{"compound": "RhPd", "system": "(0001) film, ~9 Å thick ({0001} of the parent hexagonal lattice), outermost Pd replaced by Ni", "method": "r²SCAN", "remark": "doubtful", "electron work function [eV]": 4.5}
{"compound": "BeO", "space_group": "P42/mnm", "system": "Fe substituting for Be, 1 in 16", "method": "PBEsol", "substitution energy [eV]": 5.4}
{"compound": "V2WNi", "space_group": "P4/mmm", "method": "r²SCAN", "lattice constant a [angstrom]": 4.130, "c [angstrom]": 3.102, "volumetric mass density [g/cm3]": 10.81, "⟨d_NN⟩ [angstrom]": 2.583, "average distance between W and its 14 nearest neighbours [angstrom]": 2.753}
{"compound": "CuClI", "space_group": "C2/m", "method": "r²SCAN+D3(BJ)", "E_f [eV atom⁻¹]": -0.5}
{"compound": "Sr2ZrMnO6", "space_group": "Fm-3m", "method": "HLE16", "remark": "not the ground state", "largest on-site spin moment [μB]": 3.284}
{"compound": "ZnSn4", "space_group": "C2/c", "system": "neutral Ar interstitial, 30-atom cell, Sn-rich", "method": "HSE06", "remark": "doubtful: it includes the strain energy of another functional's geometry", "energy of formation [eV]": 2.4}
{"compound": "SnSe2", "space_group": "R-3m", "system": "sheet, 2L", "method": "HSE06+D3", "⟨d_NN⟩ [angstrom]": 2.699, "thickness excluding van der Waals radii [angstrom]": 9.637, "mean interlayer d-spacing [angstrom]": 6.511}
{"compound": "Cu2ZnSnS4", "space_group": "Pmn21", "method": "HISS+SOC", "remark": "doubtful", "calculated maximum bandgap in the neighbourhood of the Fermi energy [eV]": 1.722}
{"compound": "Pd6Cu5Ge(010) surface", "space_group": "Cmmm", "system": "12.6 Å thick layer", "method": "PET-OMAD-S (machine-learned potential)", "surface energy per unit area [J/m^2]": 1.6}
{"compound": "V4InC2Sb(11-20) surface", "space_group": "P-6m2", "system": "6.1 Å thick layer", "method": "HSE06", "remark": "doubtful: it includes the strain energy of another functional's geometry", "surface energy per unit area [J/m^2]": 2.0}
{"compound": "LaNiGe2(001) surface", "space_group": "Cmcm", "system": "4.2 Å thick layer", "method": "SG4", "density of electronic states g(E) within roughly 0.2 eV on either side of the Fermi level [states/eV per atom]": 0.888}
{"compound": "Fe3Co5", "space_group": "P4mm", "system": "Ru substituting for Co (site 1 of 5), 1 in 20", "method": "r²SCAN", "substitution energy [eV]": 0.6}
{"compound": "IrCo4Pt(10-10) surface", "space_group": "P-3m1", "system": "11.3 Å thick layer", "method": "r²SCAN", "density of electronic states g(E) within roughly 0.2 eV on either side of the Fermi level [states/eV per atom]": 0.885, "degree of spin polarisation around E_F [%]": -54.66, "largest on-site spin moment [μB]": 2.187}
{"compound": "HfMnIr2", "space_group": "Fm-3m", "method": "vdW-DF2", "remark": "doubtful", "density of electronic states g(E) within roughly 0.4 eV on either side of the Fermi level [states/eV per atom]": 0.501}
{"compound": "SrCuGe(110) surface", "space_group": "I4_1md", "system": "6.1 Å thick layer", "method": "HSE06", "remark": "doubtful: it includes the strain energy of another functional's geometry", "surface energy per unit area [J/m^2]": 0.8}
{"compound": "CoNiAs", "space_group": "Pnma", "system": "(010) surface, 3.5 Å film", "method": "r²SCAN+rVV10", "density of electronic states g(E) within roughly 0.2 eV on either side of the Fermi level [states/eV per atom]": 0.815, "degree of spin polarisation around E_F [%]": -18.64, "largest on-site spin moment [μB]": 1.777}
{"compound": "Ru2Co3Al5", "space_group": "P4/mmm", "system": "(110) surface, 8.2 Å film", "method": "PBEsol", "electron work function [eV]": 4.9}
{"compound": "Ba3LaMg10Si6", "space_group": "I4mm", "method": "r²SCAN", "density of electronic states g(E) within roughly 0.4 eV on either side of the Fermi level [states/eV per atom]": 0.290, "energy of mixing ΔE_mix (reference states: La2Mg5Si3 and Ba2Mg5Si3, both in space group P4mm) [meV per atom]": 18.26}
{"compound": "Ra2YMoO6", "space_group": "Fm-3m", "system": "neutral Y-on-Ra antisite, 30-atom cell", "method": "r²SCAN", "density of electronic states g(E) within roughly 0.4 eV on either side of the Fermi level [states/eV per atom]": 0.471}
{"compound": "CdZn2O3", "space_group": "Cc", "system": "neutral Cd vacancy, 36-atom cell", "method": "vdW-DF", "remark": "doubtful: the moment doesn't fit the electron count, so bands are partly filled on this k-mesh", "total spin magnetic moment of the cell [μB]": 1.866, "largest on-site spin moment [μB]": 0.265}
{"compound": "Hg4SSeTe2", "space_group": "I-42m", "system": "neutral Hg-on-S antisite, 32-atom cell", "method": "r²SCAN", "mean outward relaxation of the nearest neighbours around the defect [angstrom]": 0.209, "largest atomic shift in the host crystal [angstrom]": 0.266}
{"compound": "SrGa2O4", "space_group": "Ama2", "system": "neutral O interstitial, 42-atom cell, from the pure elements", "method": "MACE-MPA-0 (machine-learned potential)", "energy of formation [eV]": 1.1}
{"compound": "Hf3NbN4", "space_group": "C2/c", "method": "r²SCAN", "density of electronic states g(E) within roughly 0.4 eV on either side of the Fermi level [states/eV per atom]": 0.291}
{"compound": "MgSc2Zn(110) surface", "space_group": "P4/mmm", "system": "9.4 Å thick layer", "method": "r²SCAN", "electron work function [eV]": 3.7}
{"compound": "Ir2Co2PtAl5", "space_group": "C2/m", "system": "neutral V(Al) (next to 6 Al, 3 Co, 3 Ir and 2 Pt), 30 atoms/cell", "method": "HSEsol", "density of electronic states g(E) within roughly 0.4 eV on either side of the Fermi level [states/eV per atom]": 0.277}
{"compound": "FeRh2In(110) surface", "space_group": "Fm-3m", "system": "4.4 Å thick layer", "method": "HSE06", "magnetic moment per atom [Bohr magnetons per atom]": 1.2}
{"compound": "CoPt2(100) surface", "space_group": "I4/mmm", "system": "4.0 Å thick layer", "method": "HSE06", "magnetic moment per atom [Bohr magnetons per atom]": 1.1}
{"compound": "LiH2SeI", "space_group": "Pmma", "system": "As(Se), 1 in every 8 substituted", "method": "r²SCAN", "calculated maximum bandgap in the neighbourhood of the Fermi energy [eV]": 1.881, "calculated HOMO-LUMO energy gap ΔE_HL [eV]": 1.586}
{"compound": "MnP-type NiSi(001) surface", "space_group": "Pnma", "system": "11.0 Å thick layer", "method": "PBEsol", "density of electronic states g(E) within roughly 0.2 eV on either side of the Fermi level [states/eV per atom]": 0.371}
{"compound": "ZrTi3C2S2", "space_group": "P3m1", "system": "neutral V(S) (next to 6 Ti), 32 atoms/cell", "method": "r²SCAN", "mean outward relaxation of the nearest neighbours around the defect [angstrom]": 0.034, "largest atomic shift in the host crystal [angstrom]": 0.046}
{"compound": "Cu2ZnAlSe4", "space_group": "I-42m", "system": "Cd(Al), 1 in every 4 substituted", "method": "HSE06", "substitution energy [eV]": 2.0}
{"compound": "Cu6ZnAl", "space_group": "P-6m2", "system": "neutral Zn(Cu) (site 2 of 2), 24-atom supercell, referenced to the pure elements", "method": "r²SCAN", "energy of formation [eV]": 0.1}